electron-impact cracking of AlH(PH3) gas to Al(PH3)⁺ + H + 2e⁻
functional: ωB97M-V//ωB97X-D3(BJ)
remark: not checked against measurements
thermochemical threshold Eth(0 K): 8.24 eV